DFT results

With PBEsol, we obtain for a neutral tellurium vacancy defect (site 3 of 4) in Ba2GeTe5 (Cm) (32-atom cell) a largest host-atom relaxation distance of 0.419 Å.

Calculations on the Zr-Ti-Pd-Au compound Zr5Ti3Pd2Au2 (Imm2) with PET-OMat-S (machine-learned potential) yield a B_0 of 118 GPa.